DFT results

Cs2FI [R-3m, No. 166], (11-20) surface, film thickness 9.6 Å
functional: LDA
remark: doubtful: it includes the strain energy of another functional's geometry
surface energy σ: 0.1 J/m²